DFT results

At the HISS level, an O vacancy with added 2 Cl near the interface of amorphous SiO$_{2}$ on amorphous InGaZnO$_{4}$ (model 2) (z = 1.2 Å into amorphous InGaZnO$_{4}$, with z = 0 at interface 1) (remark: one site in one model; the defect moves or rebonds away from this site; a nearby site is lower; a lower structure may be missing; includes a wider rearrangement of the stack; not checked against measurements) shows a passivation reaction energy (negative if exothermic) exchanging atoms with Cl2 molecules (Fermi level at mid-gap of amorphous InGaZnO4) of 0.09 eV and a passivation reaction energy (negative if exothermic) from 2 HCl, releasing H2 (Fermi level at mid-gap of amorphous InGaZnO4) of 2.13 eV.

At the DFT (r2SCAN) level, O vacancy with added Cl near the amorphous Al$_{2}$O$_{3}$/amorphous InGaZnO$_{4}$ interface (z = 0.6 Å into amorphous Al$_{2}$O$_{3}$, with z = 0 at interface 1) (remark: one site in one model; a lower structure may be missing; not checked against measurements) shows a passivation reaction energy (negative if exothermic) exchanging atoms with Cl2 molecules (Fermi level at mid-gap of amorphous InGaZnO4) of 0.13 eV and a passivation reaction energy (negative if exothermic) from HCl, releasing 1/2 H2 (Fermi level at mid-gap of amorphous InGaZnO4) of 1.10 eV.